Simulation summary

[vdW-DF3-opt2] Ga2Te3 [Cc]: calculated density = 5.51 g/cm^3, ΔE vs. competing phases = -5 meV/atom; vs measured: Ga2Te3 (α, F-43m): density = 5.57 g/cm³ (300 K)
[r2SCAN] monoclinic LaAsP4 [P2_1/m, #11]: calculated density = 4.05 g/cm^3, ΔE vs. competing phases = 4 meV/atom, cohesive energy = 4.06 eV/atom
[r2SCAN+rVV10] Nb2MoO8 [P1]: calculated density = 4.43 g/cm^3, ΔE vs. competing phases = 23 meV/atom, cohesive energy = 6.45 eV/atom
[r2SCAN+rVV10] CaDy2Te4 [P2/m]: calculated density = 6.11 g/cm^3, ΔE vs. competing phases = 14 meV/atom; vs measured: CaDy2Te4 (rhombohedral): density = 6.08 g/cm³
[r2SCAN] monoclinic Y7Al24MoO48 [C2, #5]: calculated density = 4.16 g/cm^3, ΔE vs. competing phases = 59 meV/atom, cohesive energy = 6.58 eV/atom
[r2SCAN] orthorhombic K2AgVS4 [Fddd, #70]: calculated density = 2.88 g/cm^3, ΔE vs. competing phases = -10 meV/atom, cohesive energy = 3.75 eV/atom
[r2SCAN] monoclinic ZrNb5C4 [C2/m, #12]: calculated density = 7.43 g/cm^3, ΔE vs. competing phases = 86 meV/atom, cohesive energy = 7.46 eV/atom, density of states at the Fermi energy = 0.40 per eV per atom
[r2SCAN+rVV10] Sr3Ni2Cu4P6 [Immm]: calculated density = 5.49 g/cm^3, ΔE vs. competing phases = 37 meV/atom, cohesive energy = 4.28 eV/atom, density of states at the Fermi energy = 0.36 per eV per atom
[r2SCAN+rVV10] tetragonal Pb2GeO4 [P4_2/mbc, #135]: calculated density = 8.51 g/cm^3, ΔE vs. competing phases = 31 meV/atom, cohesive energy = 4.61 eV/atom
[r2SCAN+rVV10] monoclinic CoTaO4 [C2/m, #12], no spin: calculated density = 7.24 g/cm^3, cohesive energy = 6.45 eV/atom
[r2SCAN+rVV10] monoclinic BiTeO4 [Cc, #9]: calculated density = 8.05 g/cm^3, ΔE vs. competing phases = -13 meV/atom, cohesive energy = 4.04 eV/atom
[r2SCAN+rVV10] CuMg2GaTe4 [I-42m]: calculated density = 4.78 g/cm^3, ΔE vs. competing phases = 41 meV/atom, cohesive energy = 3.24 eV/atom
[r2SCAN] cubic Sc6Sn2O [Fm-3m, #225]: calculated density = 4.84 g/cm^3, ΔE vs. competing phases = 47 meV/atom, cohesive energy = 4.84 eV/atom, density of states at the Fermi energy = 0.53 per eV per atom
[r2SCAN+rVV10] tetragonal SrAgTeF [P4/nmm, #129]: calculated density = 6.38 g/cm^3, ΔE vs. competing phases = -25 meV/atom, cohesive energy = 4.30 eV/atom
[r2SCAN] NbMnCo2 [Fm-3m]: calculated density = 8.32 g/cm^3, ΔE vs. competing phases = -70 meV/atom, cohesive energy = 4.99 eV/atom, density of states at the Fermi energy = 0.48 per eV per atom
[r2SCAN+rVV10] orthorhombic Sc4Se3S [Cmmm, #65]: calculated density = 4.77 g/cm^3, ΔE vs. competing phases = 36 meV/atom, cohesive energy = 5.43 eV/atom, density of states at the Fermi energy = 0.49 per eV per atom
[r2SCAN] TiNbGaC [P-3m1]: calculated density = 6.58 g/cm^3, ΔE vs. competing phases = 27 meV/atom, cohesive energy = 6.13 eV/atom, density of states at the Fermi energy = 0.33 per eV per atom
[r2SCAN+rVV10] half-Heusler NbRuSb [F-43m]: calculated density = 9.04 g/cm^3, ΔE vs. competing phases = -201 meV/atom, cohesive energy = 5.94 eV/atom
[r2SCAN] monoclinic NiIrIn [C2/m, #12]: calculated density = 13.60 g/cm^3, ΔE vs. competing phases = 119 meV/atom, cohesive energy = 4.74 eV/atom, density of states at the Fermi energy = 0.62 per eV per atom
[r2SCAN] tetragonal Sc3S4 [I4/mmm, #139]: calculated density = 3.17 g/cm^3, ΔE vs. competing phases = 49 meV/atom, cohesive energy = 5.57 eV/atom, density of states at the Fermi energy = 0.26 per eV per atom
[r2SCAN] tetragonal Y4ScN5 [I4/m, #87]: calculated density = 5.57 g/cm^3, ΔE vs. competing phases = 42 meV/atom, cohesive energy = 6.41 eV/atom
[r2SCAN] Er2Ni21B6 [Fm-3m]: calculated density = 9.23 g/cm^3, ΔE vs. competing phases = 0 meV/atom, density of states at the Fermi energy = 0.51 per eV per atom
[r2SCAN+rVV10] orthorhombic Zn5Te4S [Imm2, #44]: calculated density = 5.50 g/cm^3, ΔE vs. competing phases = 30 meV/atom, cohesive energy = 2.72 eV/atom
[r2SCAN+rVV10] MgP2 [Pna21]: calculated density = 2.08 g/cm^3, ΔE vs. competing phases = 78 meV/atom, cohesive energy = 3.43 eV/atom
[r2SCAN] orthorhombic SrSnO3 [Cmcm, #63]: calculated density = 6.37 g/cm^3, ΔE vs. competing phases = -34 meV/atom, cohesive energy = 5.19 eV/atom; vs measured: SrSnO3 (perovskite, Pnma): density = 6.434 g/cm³ (from unit-cell volume)
[r2SCAN+U] triclinic Sr2VO4 [P-1, #2]: calculated density = 5.21 g/cm^3
[r2SCAN] CdZn2Se3 [Cc]: calculated density = 5.41 g/cm^3, ΔE vs. competing phases = 7 meV/atom, cohesive energy = 2.74 eV/atom
[r2SCAN] monoclinic Tm2V3Ge4 [P2_1/c, #14]: calculated density = 8.42 g/cm^3, ΔE vs. competing phases = -35 meV/atom, density of states at the Fermi energy = 0.35 per eV per atom
[r2SCAN] tetragonal Ni12P5 [I4/m, #87]: calculated density = 7.80 g/cm^3, ΔE vs. competing phases = -2 meV/atom, cohesive energy = 4.75 eV/atom, density of states at the Fermi energy = 0.55 per eV per atom; vs measured: density = 7.64 g/cm³ (X-ray)
[r2SCAN] tetragonal BiPuO4 [I4_1/amd, #141]: calculated density = 10.80 g/cm^3, cohesive energy = 5.13 eV/atom, density of states at the Fermi energy = 0.26 per eV per atom
[r2SCAN] monoclinic HfO2: calculated density = 10.10 g/cm^3, ΔE vs. competing phases = -389 meV/atom, cohesive energy = 7.82 eV/atom; vs measured: density = 10.108 g/cm³ (monoclinic, baddeleyite type, 298 K, X-ray density), cohesive energy = 7.6959 eV per atom (monoclinic, 0 K)
[r2SCAN+rVV10] rhombohedral Au2Sb3 [R-3m, #166]: calculated density = 10.54 g/cm^3, ΔE vs. competing phases = 35 meV/atom, cohesive energy = 3.22 eV/atom, density of states at the Fermi energy = 0.50 per eV per atom